{"formula": "Cu2HfP2", "sg": "P-3m1", "case": "-1.5% biaxial strain in the (0001) plane, other dimensions held", "xc": "TM", "density of electronic states g(E) within roughly 0.2 eV on either side of the Fermi level [states/eV per atom]": 0.128, "elastic strain energy [meV/atom]": 9.100, "average in-plane stress (tensile positive) [GPa]": -5.957}
{"formula": "tetragonal LaRuSn", "sg": "P4/nmm", "xc": "DFT (r2SCAN)", "density of electronic states g(E) within roughly 0.2 eV on either side of the Fermi level [states/eV per atom]": 0.948}
{"formula": "Sc2FeC2", "sg": "C2/m", "xc": "LAK", "density of electronic states g(E) within roughly 0.2 eV on either side of the Fermi level [states/eV per atom]": 0.405, "degree of spin polarisation around E_F [%]": -18.04, "maximum atom-resolved spin moment [μ_B]": 2.209}
{"formula": "trigonal HfMoSi2C4", "sg": "P3m1", "case": "on the lattice of TiMoSi2C4", "xc": "DFT (r2SCAN)", "density of electronic states g(E) within roughly 0.2 eV on either side of the Fermi level [states/eV per atom]": 0.244}
{"formula": "γ-molybdenum monocarbide", "sg": "P-6m2", "case": "+1.5% biaxial strain in the (0001) plane, other dimensions held", "xc": "DFT-LDA", "density of electronic states g(E) within roughly 0.2 eV on either side of the Fermi level [states/eV per atom]": 0.216, "mean Fermi velocity ⟨v_F⟩ [10⁵ m/s]": 5.683, "elastic strain energy [meV/atom]": 11.81, "average in-plane stress (tensile positive) [GPa]": 12.69}
{"formula": "orthorhombic Ru2AgCu3", "sg": "Amm2", "case": "+3% uniaxial strain along [001]", "xc": "AM05", "density of electronic states g(E) within roughly 0.2 eV on either side of the Fermi level [states/eV per atom]": 1.132, "elastic strain energy [meV/atom]": 5.503, "applied uniaxial stress (σ > 0 for tension) [GPa]": 4.319}
{"formula": "B1 zirconium(III) nitride", "xc": "DFT-LDA", "density of electronic states g(E) within roughly 0.2 eV on either side of the Fermi level [states/eV per atom]": 0.334, "mean Fermi velocity ⟨v_F⟩ [10⁵ m/s]": 10.17}
{"formula": "monoclinic Hf5Fe", "sg": "C2/m", "case": "+1.5% uniaxial strain along [001]", "xc": "DFT (r2SCAN)", "density of electronic states g(E) within roughly 0.2 eV on either side of the Fermi level [states/eV per atom]": 0.961}
{"formula": "orthorhombic W2Si3C5", "sg": "Imm2", "case": "-3% uniaxial strain along [010]", "xc": "DFT-LDA", "density of electronic states g(E) within roughly 0.2 eV on either side of the Fermi level [states/eV per atom]": 0.438}
{"formula": "monoclinic LaY2Co4Ga2", "sg": "C2/m", "xc": "DFT (r2SCAN)", "remark": "doubtful: the average over energy may be far from the value at the Fermi level itself, and can even change the other way", "density of electronic states g(E) within roughly 0.2 eV on either side of the Fermi level [states/eV per atom]": 0.664}
{"formula": "monoclinic Co4Ni3Ag", "sg": "P2/m", "xc": "DFT (r2SCAN)", "density of electronic states g(E) within roughly 0.2 eV on either side of the Fermi level [states/eV per atom]": 0.822, "degree of spin polarisation around E_F [%]": -66.39, "maximum atom-resolved spin moment [μ_B]": 1.958}
{"formula": "tetragonal NbWCo8", "sg": "P4/m", "xc": "DFT (r2SCAN)", "density of electronic states g(E) within roughly 0.2 eV on either side of the Fermi level [states/eV per atom]": 0.755, "degree of spin polarisation around E_F [%]": -58.59, "maximum atom-resolved spin moment [μ_B]": 1.562}
{"formula": "tetragonal Ba2LiAg3Sn4", "sg": "P-4m2", "xc": "optB88-vdW", "density of electronic states g(E) within roughly 0.2 eV on either side of the Fermi level [states/eV per atom]": 0.543}
{"formula": "B2 IrAl", "sg": "Pm-3m", "case": "+0.75% uniaxial strain along [001]", "xc": "hybrid DFT (HSE06)", "remark": "doubtful: the average over energy may be far from the value at the Fermi level itself, and can even change the other way", "density of electronic states g(E) within roughly 0.2 eV on either side of the Fermi level [states/eV per atom]": 0.155}
{"formula": "tetragonal ordered W1.5Mo1.5Ni", "sg": "P4mm", "xc": "hybrid DFT (HSE06)", "density of electronic states g(E) within roughly 0.2 eV on either side of the Fermi level [states/eV per atom]": 0.630, "modulus of rigidity (Hill average) [GPa]": 85.96, "Hill-averaged Young's modulus [GPa]": 233.9, "elastic stiffness coefficient c11 [GPa]": 324.8, "elastic stiffness coefficient c12 [GPa]": 262.2, "elastic stiffness coefficient c13 [GPa]": 253.4}
{"formula": "TiNi2Ga", "sg": "P4/mmm", "case": "on the lattice of TiNi2Al", "xc": "BEEF-vdW", "density of electronic states g(E) within roughly 0.2 eV on either side of the Fermi level [states/eV per atom]": 0.842, "mean Fermi velocity ⟨v_F⟩ [10⁵ m/s]": 2.951}